Relaxed structures from a DFT study of a Ga vacancy near the interface of SiO2 on the polar faces of GaN

They can include metastable forms and reference structures, such as a clean host or a free molecule. Learned potentials proposed many of the starting structures, and made any amorphous part.

A periodic cell (Ga78H6N75O73Si33, charge +4, net moment 1 μB), relaxed in r2SCAN:
265
Lattice="11.4786 0 0 -0.4415 11.4701 0 0.483 -0.349 25.1699" pbc="T T T"
N 5.512 8.172 0.289
N 2.278 8.861 0.29
N 8.507 7.211 0.476
N 3.279 5.834 0.567
Ga 4.08 9.417 0.597
N 9.427 4.191 0.673
N 6.321 4.911 0.707
Ga 5.117 6.306 0.668
N 0.158 6.503 0.657
N 1.975 0.487 0.837
N 1.094 3.52 0.826
N 10.75 9.592 0.835
N 7.766 10.487 0.762
N 10.405 1.231 0.883
N 7.219 1.934 0.868
N 4.141 2.71 0.926
Ga 7.249 8.653 1.13
N 4.572 11.048 1.11
Ga 8.084 5.452 1.229
Ga 1.911 7.099 1.171
Ga 10.305 7.762 1.228
Ga 2.857 4.067 1.349
Ga 11.176 4.761 1.312
Ga 1.075 10.132 1.293
Ga 6.767 0.129 1.419
Ga 9.023 2.434 1.395
Ga 3.741 0.89 1.489
Ga 0.651 1.741 1.48
Ga 5.902 3.209 1.473
Ga 9.51 10.947 1.47
N 7.452 8.654 3.091
N 8.104 5.534 3.23
N 1.933 7.091 3.192
N 10.291 7.814 3.225
N 2.86 4.055 3.314
N 11.203 4.758 3.284
N 1.113 10.101 3.267
N 6.815 0.161 3.391
N 3.727 0.915 3.45
N 0.649 1.712 3.407
N 8.993 2.473 3.361
N 5.9 3.22 3.402
N 9.479 10.892 3.397
N 4.353 9.062 3.849
Ga 0.11 6.55 3.907
Ga 8.547 7.293 3.931
Ga 1.952 0.416 4.031
Ga 10.342 1.218 4.029
Ga 7.26 1.914 4.035
Ga 1.041 3.498 3.991
Ga 9.467 4.248 3.964
Ga 2.293 8.803 4.005
Ga 10.784 9.584 3.95
Ga 7.697 10.387 3.989
Ga 4.124 2.723 4.055
Ga 6.597 4.814 4.091
Ga 3.003 5.785 4.059
Ga 4.645 11.126 4.082
N 4.784 8.048 4.492
N 5.301 8.133 5.772
N 1.016 3.512 5.916
N 9.384 4.299 5.904
N 6.316 5.056 5.927
N 3.219 5.813 5.922
N 0.139 6.57 5.867
N 8.491 7.328 5.877
N 2.33 8.889 5.934
N 10.755 9.604 5.896
N 7.643 10.38 5.926
N 1.897 0.429 5.963
N 10.299 1.216 5.966
N 7.19 1.982 5.958
N 4.089 2.768 5.981
N 4.56 11.195 6.019
Ga 6.779 0.2 6.639
Ga 3.641 0.974 6.628
Ga 0.597 1.724 6.613
Ga 8.96 2.503 6.577
Ga 5.862 3.241 6.628
Ga 2.744 4.023 6.625
Ga 11.165 4.774 6.564
Ga 8.09 5.565 6.642
Ga 4.978 6.292 6.597
Ga 1.887 7.104 6.584
Ga 10.282 7.844 6.561
Ga 7.254 8.631 6.589
Ga 0.992 10.147 6.647
Ga 9.436 10.877 6.58
Ga 4.046 9.469 6.676
N 8.924 2.492 8.488
N 5.845 3.272 8.542
N 2.712 4.053 8.534
N 11.142 4.753 8.491
N 4.988 6.32 8.525
N 1.918 7.087 8.478
N 10.254 7.833 8.497
N 7.174 8.59 8.518
N 9.431 10.847 8.512
N 6.77 0.184 8.568
N 3.634 0.95 8.557
N 0.604 1.712 8.553
N 8.031 5.545 8.572
N 4.119 9.358 8.586
N 1.009 10.132 8.598
Ga 10.268 1.21 9.07
Ga 4.044 2.772 9.132
Ga 0.142 6.555 9.062
Ga 7.173 1.991 9.197
Ga 9.377 4.252 9.18
Ga 3.209 5.812 9.228
Ga 8.508 7.32 9.238
Ga 2.321 8.836 9.219
Ga 7.673 10.383 9.216
Ga 4.545 11.188 9.195
Ga 1.9 0.44 9.303
Ga 0.967 3.497 9.253
Ga 6.261 5.027 9.294
Ga 5.449 8.066 9.262
Ga 10.736 9.575 9.264
N 10.223 1.211 10.936
N 0.21 6.55 10.918
N 3.974 2.798 10.996
N 7.115 1.989 11.128
N 9.348 4.231 11.102
N 3.223 5.803 11.129
N 2.372 8.829 11.144
N 7.728 10.39 11.148
N 4.525 11.187 11.146
N 8.498 7.297 11.197
N 1.918 0.434 11.342
N 0.89 3.46 11.256
N 6.201 4.994 11.283
N 5.472 8.081 11.256
N 10.773 9.508 11.274
Ga 4.124 9.383 11.559
Ga 8.913 2.444 11.728
Ga 11.095 4.87 11.674
Ga 10.335 7.616 11.739
Ga 9.523 10.93 11.732
Ga 6.791 0.19 11.761
Ga 3.742 1.084 11.813
Ga 0.418 1.596 11.771
Ga 5.707 3.15 11.782
Ga 2.71 4.039 11.847
Ga 8.007 5.476 11.813
Ga 1.888 7.026 11.844
Ga 7.26 8.641 11.932
Ga 4.895 6.298 12.029
Ga 1.072 10.056 11.971
O 10.601 6.045 13.118
O 10.922 0.32 13.231
O 4.862 2.026 13.226
H 1.683 6.905 13.347
H 2.737 4.007 13.368
O 8.887 1.962 13.47
O 6.15 11.259 13.476
O 8.156 5.295 13.592
O 7.39 8.92 13.723
O 1.395 9.677 13.694
O 4.731 6.398 13.842
Si 9.777 0.909 14.308
Si 9.569 5.558 14.307
Si 7.031 10.33 14.453
Si 4.905 2.387 14.843
O 8.447 11.106 14.804
O 6.014 3.587 14.926
O 3.515 10.574 14.91
O 10.078 4.22 15.038
Si 2.323 9.454 14.98
O 3.061 8.02 15.054
Si 3.879 6.632 15.208
O 3.435 2.847 15.322
O 9.575 6.8 15.344
O 2.794 5.421 15.413
O 10.538 1.65 15.518
O 5.375 1.15 15.753
O 0.921 3.485 15.774
O 6.051 10.208 15.757
Si 10.836 3.17 16.009
Si 2.454 3.95 15.996
Si 4.666 11.035 15.966
O 7.36 5.718 16.103
Si 6.732 4.208 16.244
O 1.46 9.657 16.32
Si 8.466 6.858 16.506
O 4.763 6.719 16.608
O 8.073 8.429 16.722
O 7.82 3.147 16.804
O 10.389 9.789 16.867
O 5.576 4.358 17.373
Si 0.403 9.591 17.5
Si 8.928 9.556 17.509
O 4.081 10.794 17.462
O 10.277 3.259 17.552
O 2.651 3.953 17.583
O 8.039 10.892 17.771
Si 5.222 5.85 17.921
O 9.072 6.403 17.941
Si 8.756 3.097 18.134
O 0.503 8.166 18.289
O 0.717 10.817 18.538
O 6.554 6.345 18.766
Si 4.703 -0.181 18.984
Si 7.856 0.245 19.004
O 8.505 1.711 18.971
Si 2.696 4.771 18.954
O 4.016 5.72 18.989
O 6.28 0.199 19.11
O 1.398 5.733 19.119
Si 8.085 5.879 19.118
O 9.269 9.117 19.05
O 8.3 4.269 19.169
O 3.862 1.162 19.309
Si 0.966 7.231 19.524
O 3.847 10.047 19.977
Si 1.005 -0.176 20.074
O 2.77 3.614 20.076
O 2.246 7.921 20.242
O 1.531 1.317 20.399
Si 2.999 2.05 20.369
Si 9.319 10.007 20.385
O 8.564 6.531 20.526
O 7.84 10.839 20.471
O 10.459 11.136 20.475
O 11.21 7.093 20.593
Si 2.713 9.321 20.88
O 1.419 10.289 21.016
Si 9.777 7.29 21.266
O 9.42 8.874 21.513
O 5.609 0.185 21.765
O 3.828 2.078 21.774
Ga 6.518 10.56 22.045
O 3.156 8.994 22.439
O 5.992 8.888 22.602
Si 4.924 1.306 22.672
O 9.798 6.724 22.826
O 2.372 5.19 23.388
O 0.99 7.684 23.437
O 6.069 2.146 23.483
O 5.018 4.497 23.52
O 11.14 4.521 23.523
O 7.134 6.544 23.465
O 4.46 6.957 23.54
O 7.454 11.114 23.484
O 9.864 2.163 23.619
O 8.416 4.322 23.583
Si 5.932 7.655 23.572
Si 2.135 8.754 23.677
O 3.965 0.586 23.833
O 1.323 1.284 23.762
Ga 6.683 3.851 23.778
Ga 0.746 5.919 23.827
O 10.045 10.661 23.819
Si 3.831 5.473 23.875
Si 8.652 7.043 23.899
O 8.386 8.634 23.882
O 1.48 10.223 23.885
Si 9.859 3.711 24.013
Ga 11.043 0.9 24.07
Si 2.442 0.245 24.232
Si 8.556 10.209 24.175
H 7.654 1.522 25.013
H 1.566 3.074 24.973
H 11.185 9.376 24.988
H 4.71 2.285 25.079

A periodic cell (Ga78H6N75O73Si33, charge +2, net moment 1 μB), relaxed in r2SCAN:
265
Lattice="11.4786 0 0 -0.4415 11.4701 0 0.483 -0.349 25.1699" pbc="T T T"
N 5.537 8.192 0.342
N 2.305 8.873 0.342
N 8.528 7.229 0.488
N 3.308 5.85 0.61
N 9.446 4.203 0.679
N 6.332 4.925 0.715
N 0.175 6.515 0.685
N 1.985 0.5 0.849
N 1.114 3.534 0.848
Ga 5.144 6.344 0.756
Ga 4.112 9.405 0.775
N 10.762 9.604 0.847
N 7.78 10.501 0.763
N 10.42 1.242 0.898
N 7.237 1.955 0.873
N 4.152 2.731 0.942
N 4.592 11.104 1.022
Ga 8.103 5.472 1.242
Ga 1.924 7.113 1.227
Ga 11.191 4.773 1.341
Ga 10.312 7.777 1.269
Ga 7.283 8.667 1.288
Ga 1.082 10.142 1.33
Ga 6.782 0.14 1.423
Ga 9.037 2.447 1.413
Ga 2.875 4.086 1.39
Ga 3.759 0.902 1.499
Ga 0.664 1.754 1.502
Ga 5.918 3.219 1.489
Ga 9.513 10.952 1.5
N 7.377 8.624 3.144
N 8.124 5.534 3.231
N 1.936 7.102 3.22
N 10.327 7.803 3.245
N 2.891 4.089 3.346
N 11.217 4.761 3.304
N 1.106 10.109 3.288
N 6.824 0.159 3.384
N 0.669 1.734 3.423
N 9.003 2.479 3.372
N 5.913 3.23 3.412
N 9.494 10.914 3.414
N 3.743 0.906 3.453
N 4.28 9.073 3.741
Ga 0.134 6.561 3.922
Ga 8.512 7.353 3.89
Ga 10.782 9.582 3.947
Ga 7.687 10.307 3.941
Ga 1.961 0.413 4.028
Ga 10.353 1.218 4.032
Ga 7.264 1.898 4.03
Ga 1.068 3.521 4.002
Ga 9.47 4.261 3.967
Ga 2.356 8.838 4.015
Ga 4.655 11.037 4.038
Ga 4.138 2.716 4.054
Ga 6.603 4.842 4.087
Ga 3.089 5.859 4.066
N 4.813 7.983 4.365
N 5.273 8.112 5.788
N 1.013 3.505 5.93
N 9.378 4.289 5.911
N 6.304 5.055 5.928
N 3.205 5.802 5.944
N 0.126 6.557 5.886
N 8.489 7.318 5.868
N 10.74 9.598 5.901
N 7.634 10.367 5.91
N 1.893 0.419 5.966
N 10.296 1.21 5.976
N 7.184 1.972 5.958
N 4.087 2.752 5.985
N 2.293 8.869 5.963
N 4.553 11.155 5.997
Ga 10.255 7.836 6.542
Ga 7.164 8.596 6.49
Ga 6.77 0.171 6.6
Ga 3.651 0.942 6.599
Ga 0.595 1.714 6.602
Ga 8.953 2.493 6.565
Ga 5.86 3.24 6.611
Ga 2.746 4.017 6.613
Ga 11.158 4.769 6.558
Ga 8.083 5.572 6.62
Ga 4.962 6.319 6.584
Ga 1.871 7.093 6.583
Ga 4.042 9.404 6.628
Ga 0.979 10.13 6.633
Ga 9.407 10.858 6.553
N 6.759 0.173 8.549
N 3.629 0.937 8.544
N 8.915 2.483 8.485
N 5.838 3.261 8.536
N 2.707 4.04 8.533
N 11.131 4.742 8.494
N 4.977 6.304 8.529
N 1.907 7.07 8.488
N 10.243 7.824 8.495
N 7.155 8.577 8.482
N 9.418 10.838 8.503
N 0.596 1.702 8.553
N 8.023 5.534 8.565
N 4.104 9.345 8.578
N 0.995 10.124 8.598
Ga 10.257 1.196 9.049
Ga 0.13 6.547 9.049
Ga 4.039 2.757 9.109
Ga 7.163 1.974 9.171
Ga 0.961 3.488 9.232
Ga 9.364 4.244 9.164
Ga 3.203 5.801 9.217
Ga 8.485 7.32 9.202
Ga 5.441 8.058 9.231
Ga 2.312 8.826 9.194
Ga 10.722 9.568 9.237
Ga 7.655 10.358 9.172
Ga 4.537 11.167 9.158
Ga 1.894 0.427 9.274
Ga 6.252 5.019 9.272
N 10.215 1.201 10.926
N 0.196 6.54 10.913
N 3.967 2.784 10.983
N 7.107 1.974 11.113
N 9.337 4.221 11.095
N 3.212 5.789 11.128
N 2.356 8.817 11.134
N 7.714 10.377 11.123
N 4.515 11.174 11.129
N 0.883 3.452 11.244
N 8.484 7.288 11.184
N 5.463 8.067 11.246
N 1.91 0.423 11.333
N 6.193 4.982 11.277
N 10.763 9.501 11.261
Ga 4.112 9.367 11.517
Ga 6.78 0.173 11.73
Ga 0.415 1.592 11.732
Ga 8.902 2.431 11.71
Ga 11.083 4.858 11.656
Ga 10.319 7.616 11.7
Ga 9.509 10.918 11.707
Ga 3.733 1.069 11.784
Ga 5.702 3.139 11.755
Ga 2.703 4.026 11.832
Ga 7.998 5.468 11.796
Ga 1.876 7.016 11.829
Ga 7.247 8.634 11.91
Ga 4.887 6.289 12.009
Ga 1.062 10.044 11.953
O 10.604 6.016 13.117
O 10.895 0.288 13.225
O 4.851 2.026 13.222
H 1.677 6.903 13.335
H 2.721 3.983 13.355
O 8.89 1.969 13.464
O 6.153 11.282 13.463
O 8.146 5.294 13.583
O 7.375 8.931 13.707
O 1.386 9.679 13.688
O 4.727 6.388 13.834
Si 9.767 0.9 14.293
Si 9.561 5.548 14.293
Si 7.017 10.34 14.436
Si 4.897 2.385 14.831
O 8.426 11.114 14.818
O 6.007 3.584 14.927
O 3.494 10.583 14.921
O 3.067 8.025 15.047
Si 2.312 9.452 14.971
O 10.053 4.218 15.054
Si 3.876 6.631 15.193
O 3.431 2.852 15.325
O 9.566 6.795 15.331
O 2.782 5.427 15.406
O 10.537 1.643 15.503
O 6.034 10.208 15.741
O 5.361 1.153 15.754
O 0.91 3.487 15.768
Si 10.825 3.161 16.001
Si 2.444 3.956 15.986
Si 4.654 11.037 15.967
O 7.352 5.717 16.101
Si 6.728 4.206 16.24
O 1.45 9.634 16.316
Si 8.463 6.857 16.496
O 4.758 6.714 16.6
O 8.073 8.429 16.715
O 7.815 3.146 16.803
O 10.386 9.792 16.873
O 5.575 4.356 17.373
O 10.273 3.241 17.549
Si 0.401 9.588 17.506
Si 8.92 9.56 17.508
O 4.081 10.789 17.467
O 2.637 3.966 17.573
O 8.03 10.896 17.767
Si 5.221 5.85 17.915
O 9.071 6.402 17.93
Si 8.752 3.092 18.133
O 0.497 8.17 18.305
O 0.731 10.818 18.532
O 6.554 6.346 18.757
Si 4.703 -0.184 18.991
Si 7.856 0.238 19.018
O 8.497 1.711 18.969
Si 2.691 4.776 18.95
O 4.014 5.721 18.982
O 9.256 9.118 19.045
O 6.277 0.199 19.105
O 1.398 5.741 19.121
Si 8.089 5.884 19.116
O 8.302 4.273 19.16
O 3.863 1.164 19.299
Si 0.962 7.236 19.545
O 3.839 10.05 19.984
Si 1.01 -0.18 20.073
O 2.764 3.611 20.06
O 2.247 7.924 20.253
O 1.54 1.313 20.394
Si 3.007 2.051 20.37
Si 9.315 10.011 20.382
O 10.46 11.139 20.448
O 8.569 6.537 20.517
O 7.845 10.845 20.466
O 11.206 7.083 20.603
Si 2.715 9.32 20.906
O 1.413 10.284 21.017
Si 9.774 7.29 21.288
O 9.439 8.88 21.5
O 5.613 0.205 21.771
O 3.847 2.096 21.758
Ga 6.49 10.564 22.128
O 3.174 9 22.45
Si 4.935 1.336 22.685
O 5.979 8.896 22.655
O 9.778 6.735 22.837
O 2.395 5.184 23.441
O 7.932 -0.321 23.49
O 6.083 2.176 23.477
O 5.02 4.509 23.515
O 11.144 4.558 23.521
O 7.134 6.567 23.51
O 1.046 7.684 23.458
O 9.906 2.188 23.609
O 8.426 4.319 23.586
O 4.461 6.976 23.587
Si 5.933 7.68 23.659
Si 2.187 8.755 23.728
O 3.965 0.625 23.83
O 1.334 1.281 23.762
Ga 6.686 3.889 23.831
O 8.4 8.664 23.85
O 10.06 10.676 23.816
Si 3.854 5.487 23.93
Ga 0.776 5.926 23.883
Si 8.652 7.079 23.938
O 1.522 10.225 23.895
Si 9.876 3.731 24.023
Ga 11.055 0.91 24.1
Si 8.574 10.222 24.2
Si 2.455 0.254 24.253
H 7.674 1.544 25.018
H 1.595 3.096 24.996
H 11.196 9.385 25.001
H 4.71 2.309 25.095

A periodic cell (Ga78H6N75O73Si33, charge +3), relaxed in r2SCAN:
265
Lattice="11.4786 0 0 -0.4415 11.4701 0 0.483 -0.349 25.1699" pbc="T T T"
N 2.268 8.848 0.298
N 8.458 7.223 0.475
Ga 4.109 9.4 0.452
N 4.623 11.206 0.579
N 9.382 4.192 0.687
N 6.249 4.887 0.722
N 3.22 5.746 0.683
N 0.117 6.492 0.685
N 5.424 7.961 0.656
N 1.903 0.457 0.827
N 1.016 3.471 0.839
N 10.722 9.564 0.838
N 7.722 10.364 0.812
N 10.322 1.187 0.9
N 7.208 1.933 0.903
N 4.115 2.738 0.969
Ga 8.011 5.444 1.229
Ga 1.887 7.063 1.185
Ga 10.248 7.734 1.234
Ga 3.72 0.902 1.318
Ga 11.126 4.746 1.322
Ga 7.18 8.548 1.337
Ga 1.05 10.091 1.262
Ga 6.782 0.12 1.371
Ga 8.995 2.443 1.414
Ga 2.764 4.015 1.416
Ga 4.991 6.205 1.392
Ga 0.571 1.704 1.476
Ga 5.891 3.205 1.521
Ga 9.456 10.894 1.48
N 8.068 5.5 3.245
N 1.916 7.037 3.22
N 10.274 7.765 3.244
N 7.286 8.575 3.233
N 6.791 0.124 3.349
N 3.693 0.873 3.332
N 11.155 4.715 3.301
N 4.961 6.184 3.288
N 1.071 10.067 3.26
N 0.606 1.667 3.41
N 8.979 2.447 3.382
N 5.889 3.187 3.448
N 2.754 3.97 3.365
N 9.442 10.864 3.417
N 4.352 9.083 3.616
Ga 9.379 4.256 3.945
Ga 6.31 5.045 3.942
Ga 3.253 5.765 3.916
Ga 0.111 6.496 3.876
Ga 8.476 7.277 3.89
Ga 10.728 9.534 3.915
Ga 7.66 10.277 3.941
Ga 1.919 0.381 3.968
Ga 10.309 1.18 4.007
Ga 7.237 1.934 4
Ga 4.094 2.72 3.982
Ga 0.998 3.468 3.978
Ga 2.163 8.729 3.996
Ga 4.639 11.301 4.045
N 5.102 8.361 4.108
N 1.905 0.376 5.931
N 7.196 1.899 5.947
N 4.088 2.71 5.949
N 0.992 3.458 5.921
N 9.375 4.252 5.912
N 6.327 5.002 5.926
N 3.227 5.769 5.897
N 0.155 6.512 5.869
N 8.518 7.263 5.897
N 2.337 8.82 5.916
N 10.749 9.553 5.89
N 7.637 10.328 5.928
N 10.298 1.175 5.965
N 4.565 11.119 5.96
Ga 11.148 4.723 6.544
Ga 10.328 7.772 6.542
Ga 6.798 0.14 6.632
Ga 3.621 0.96 6.603
Ga 0.595 1.68 6.586
Ga 8.959 2.463 6.553
Ga 5.886 3.173 6.567
Ga 2.716 3.965 6.574
Ga 8.073 5.499 6.622
Ga 1.904 7.009 6.56
Ga 0.959 10.114 6.627
Ga 9.455 10.858 6.556
Ga 4.91 5.926 6.711
Ga 7.549 8.635 6.715
Ga 3.859 9.562 6.727
N 3.651 0.901 8.533
N 0.619 1.665 8.536
N 8.931 2.451 8.476
N 5.852 3.231 8.51
N 2.724 4.011 8.508
N 11.15 4.712 8.484
N 1.933 7.045 8.466
N 10.267 7.797 8.493
N 9.442 10.806 8.501
N 6.774 0.139 8.562
N 8.041 5.505 8.576
N 4.991 6.268 8.564
N 7.21 8.559 8.568
N 4.128 9.322 8.567
N 1.023 10.091 8.584
Ga 10.281 1.176 9.05
Ga 0.153 6.51 9.041
Ga 4.059 2.736 9.107
Ga 7.181 1.96 9.175
Ga 0.975 3.454 9.23
Ga 9.389 4.211 9.164
Ga 3.187 5.762 9.242
Ga 5.467 8.027 9.245
Ga 2.311 8.78 9.222
Ga 7.695 10.372 9.238
Ga 4.563 11.167 9.208
Ga 1.911 0.406 9.29
Ga 6.297 4.963 9.302
Ga 8.543 7.255 9.259
Ga 10.745 9.537 9.258
N 10.24 1.181 10.916
N 0.233 6.525 10.894
N 3.995 2.763 10.976
N 7.131 1.962 11.107
N 9.366 4.206 11.092
N 3.23 5.766 11.138
N 2.39 8.8 11.138
N 0.903 3.43 11.239
N 8.518 7.269 11.202
N 5.49 8.057 11.227
N 7.752 10.369 11.155
N 4.542 11.155 11.151
N 1.939 0.414 11.317
N 6.223 4.956 11.278
N 10.794 9.484 11.275
Ga 4.14 9.349 11.567
Ga 8.933 2.417 11.705
Ga 11.112 4.846 11.652
Ga 10.361 7.588 11.74
Ga 9.551 10.913 11.735
Ga 6.816 0.172 11.759
Ga 3.759 1.061 11.814
Ga 0.431 1.57 11.769
Ga 5.725 3.118 11.78
Ga 2.721 3.993 11.837
Ga 8.028 5.446 11.811
Ga 1.895 6.996 11.842
Ga 7.281 8.614 11.927
Ga 4.92 6.266 12.002
Ga 1.095 10.044 11.96
O 10.616 6.066 13.074
O 10.98 0.347 13.209
O 4.895 2.028 13.221
H 1.669 6.919 13.343
O 8.915 1.954 13.448
H 2.751 3.933 13.355
O 6.187 11.247 13.469
O 8.182 5.303 13.587
O 7.41 8.901 13.711
O 1.462 9.764 13.684
O 4.812 6.403 13.803
Si 9.822 0.921 14.293
Si 9.603 5.58 14.282
Si 7.078 10.32 14.443
O 8.513 11.088 14.735
Si 4.969 2.423 14.84
O 6.058 3.644 14.869
O 10.159 4.23 14.934
O 3.15 8.074 14.91
O 3.571 10.638 14.93
Si 2.394 9.504 14.965
Si 3.931 6.676 15.145
O 3.507 2.894 15.325
O 2.833 5.47 15.308
O 9.634 6.824 15.306
O 10.574 1.677 15.494
O 5.46 1.192 15.742
O 0.986 3.495 15.678
O 6.104 10.22 15.741
Si 2.498 4.012 15.935
Si 10.9 3.208 15.951
O 7.37 5.852 16.034
Si 4.741 11.075 15.98
Si 6.776 4.325 16.171
O 1.545 9.615 16.314
O 4.781 6.795 16.55
Si 8.514 6.956 16.46
O 8.181 8.536 16.647
O 7.906 3.305 16.7
O 10.483 9.897 16.816
O 5.613 4.449 17.297
O 10.348 3.377 17.476
O 2.644 4.096 17.514
Si 0.466 9.614 17.49
Si 9.015 9.67 17.474
O 4.196 10.818 17.475
O 8.095 10.988 17.663
Si 5.26 5.936 17.869
O 9.104 6.491 17.89
Si 8.816 3.214 18.052
O 0.486 8.17 18.244
O 0.859 10.805 18.534
O 6.588 6.432 18.701
O 8.572 1.826 18.823
Si 2.728 4.873 18.91
O 4.046 5.823 18.923
Si 4.855 -0.155 19.001
Si 7.99 0.33 18.973
O 9.388 9.222 18.995
O 6.396 0.299 19.116
O 8.345 4.368 19.098
O 1.427 5.804 19.148
Si 8.121 5.975 19.075
O 3.962 1.174 19.278
Si 0.964 7.304 19.527
O 2.862 3.677 19.968
O 4.014 10.06 19.982
Si 1.155 -0.123 20.058
O 2.247 8.055 20.164
O 1.61 1.414 20.286
Si 3.084 2.116 20.27
Si 9.409 10.123 20.348
O 8.109 11.077 20.324
O 8.583 6.625 20.478
O 10.662 11.127 20.514
O 11.224 7.159 20.61
Si 2.836 9.38 20.867
O 1.656 10.47 21.037
Si 9.773 7.387 21.265
O 9.452 8.966 21.469
O 3.91 2.213 21.665
O 5.336 0.051 22.23
O 3.19 8.905 22.407
Si 4.807 1.482 22.752
O 9.712 6.79 22.815
O 1.004 7.658 23.442
O 4.889 4.344 23.538
O 11.059 4.553 23.52
O 2.314 5.074 23.53
O 7.02 6.558 23.532
O 6.064 2.158 23.553
O 9.752 2.189 23.639
O 8.355 4.385 23.615
Ga 5.707 10.846 23.649
O 7.885 -0.239 23.702
O 1.127 1.235 23.745
O 4.358 6.824 23.698
Si 2.167 8.717 23.653
O 8.21 8.64 23.785
O 5.472 9.024 23.761
O 1.567 10.221 23.826
O 3.72 0.989 23.927
Ga 6.607 3.937 23.939
Ga 0.725 5.895 23.86
Si 8.561 7.066 23.901
O 9.974 10.599 23.852
Si 9.783 3.741 24.022
Si 3.779 5.339 24.049
Si 5.789 7.47 24.044
Ga 10.866 0.872 24.076
Si 2.306 0.286 24.223
Si 8.487 10.151 24.219
H 7.671 1.565 25.046
H 1.506 3.061 24.984
H 11.137 9.344 24.991
H 4.68 2.412 25.121
